Formula  Case  Method  Density of states within about 0.2 eV of the Fermi level [states/eV per atom]
TaPd3  (10-10) film, about 14 Å thick ({10-10} on the underlying hexagonal axes), with Pt for the outermost Pd  HSEsol  0.430